DFT results

Compound & Symmetry & Case & Functional & Remark & Work function [eV] \\
\hline
V$_{4}$CrIr$_{5}$ (101) & P4/mmm & t$_{film}$ = 10.7 Å & r2SCAN & - & 4.41 \\
Ge$_{4}$SSe$_{2}$Te & - & antimony incorporated on the selenium sublattice ($\mathrm{Sb_{Se}}$) (site 1 of 2) in a sheet, 1/8 substitution & r2SCAN & doubtful: it relaxed to a cell whose proportions differ from the given one's by over 8% & 4.53 \\
ScZrZn$_{2}$ (110) & Fm$\bar{3}$m & t$_{film}$ = 4.7 Å & PBEsol & - & 3.56 \\
La$_{2}$IrAg (11$\bar{2}$0) & R$\bar{3}$m & t$_{film}$ = 6.3 Å & r2SCAN+SOC & - & 3.00 \\
Ba$_{6}$Mg$_{2}$In (001) & Fmmm & t$_{film}$ = 9.1 Å & PBEsol & - & 2.62 \\
HfNb$_{2}$Si$_{2}$ (100) & P4/mbm & t$_{film}$ = 13.6 Å & r2SCAN & - & 4.10 \\
Co$_{3}$Pt$_{3}$Ni$_{2}$ (100) & Immm & t$_{film}$ = 9.1 Å & r2SCAN & - & 4.84 \\
Ir$_{4}$Zn$_{5}$ & - & film, in (110) orientation,, approx. thickness: 11 Å, orientation: {100} (parent cubic basis), substitution: Li for outermost Zn & HSE06 & - & 4.51 \\